Calculated properties

Pd2AuSi4 (10-11) surface [#166], 10.0 Å slab / HSE06 / density of states within about 0.2 eV of the Fermi level: 0.262 states/eV per atom
MoRuGe, (11-20)-oriented film, slab thickness of about 8 Å, indexed in the ordered cell, Ru atoms nearest the surface replaced with Co / r²SCAN / density of states within about 0.2 eV of the Fermi level: 0.559 states/eV per atom
TaNiGa (11-20) surface [#187], 8.2 Å slab / optPBE-vdW / density of states within about 0.2 eV of the Fermi level: 0.917 states/eV per atom
PdCd (110) surface [#123], 4.2 Å slab / mBEEF / density of states within about 0.2 eV of the Fermi level: 0.358 states/eV per atom
V5Cr4Zn (101) surface [#123], 8.6 Å slab / GGA-PBEsol / density of states within about 0.2 eV of the Fermi level: 1.158 states/eV per atom
VWAsP [#31] / r2SCAN+D3(BJ)-ATM / density of states within about 0.2 eV of the Fermi level: 0.574 states/eV per atom
Hf4Sb2AsP (11-20) surface [#164], 3.8 Å slab / r²SCAN / density of states within about 0.2 eV of the Fermi level: 0.516 states/eV per atom
Ir2Pt, (010)-oriented film, approximately 12 Å thick, with Rh on the outermost Ir sites / vdW-DF-cx / density of states within about 0.2 eV of the Fermi level: 1.192 states/eV per atom
TiPd4 [#87] / HSE06 / density of states within about 0.2 eV of the Fermi level: 0.727 states/eV per atom
ZrTi2In5 (100) surface [#139], 4.3 Å slab / GGA-PBEsol / density of states within about 0.2 eV of the Fermi level: 1.428 states/eV per atom
CaMgBi [#139] / r²SCAN / density of states within about 0.2 eV of the Fermi level: 0.196 states/eV per atom
Ba8Pt3Pd2 (110) surface [#12], 15.3 Å slab / HISS / density of states within about 0.2 eV of the Fermi level: 0.449 states/eV per atom